Computed values

NbW3 in Fm-3m
functional: PET-OMAD-S (machine-learned potential)
bulk modulus: 258 GPa

CdSn3Te4 in Pm-3m
functional: r²SCAN
bulk modulus: 47 GPa

La3Pt3P2 in Cmcm, orthorhombic
functional: PET-OMAD-S (machine-learned potential)
bulk modulus: 83 GPa

Mg2AgInSe4 in I-42m, tetragonal
functional: PET-MAD-S 1.6 (machine-learned potential)
bulk modulus: 47 GPa

SrZrAs2O8 in C2/m, monoclinic
functional: GGA-PBEsol
bulk modulus: 53 GPa

Mg3Au2Zn4 in C2/m, monoclinic
functional: PET-MAD-S 1.6 (machine-learned potential)
bulk modulus: 73 GPa

CsCuSe in Cmcm, orthorhombic
functional: PET-MAD-S 1.6 (machine-learned potential)
bulk modulus: 15 GPa

La5YIn6 in Immm, orthorhombic
functional: GGA-PBEsol
bulk modulus: 56 GPa

MnFe2Ni in P3m1
functional: MACE-MPA-0 (machine-learned potential)
bulk modulus: 141 GPa

Sb2Te5 in C2/m, monoclinic
functional: MACE-MPA-0+D3(BJ) (machine-learned potential)
remark: doubtful: it relaxed to a cell whose proportions differ from the given one's by over 8%
bulk modulus: 23 GPa

KPbIrH6 in P3m1
functional: GGA-PBEsol
bulk modulus: 19 GPa

Zr4N3 in I4/mmm
functional: PET-OMat-S (machine-learned potential)
bulk modulus: 195 GPa